DFT results

When La6BiSb5 (C2/m) is calculated with HSE, the theoretical band gap with SOC is 0.00 eV.